Simulation summary

r²SCAN with hybrid band edges gives a-Si0.9Ti0.1O1.71N0.19/4H-SiC (remark: a learned potential made the glass) a hole tunneling barrier of 2.134 eV.
r²SCAN+rVV10 gives BaCu4S3(011) [Cmcm] grown on CaIn2P2(10-10) [P6_3/mmc] a work of interfacial separation of 0.65 J/m^2, a shortest interfacial contact distance of 2.27 Å and an interface dipole potential of 1.12 eV.
r2SCAN gives α-FeSi2 on Si(001), with segregated Te an interfacial energy of 1.30 J/m^2.
r²SCAN+rVV10 gives GeO2(110) [P4_2/mnm] grown on InGaAs2(100) [P-4m2] [zincblende (110)] a work of interfacial separation of 1.31 J/m^2, a shortest interfacial contact distance of 2.16 Å and an interface dipole potential of 1.77 eV.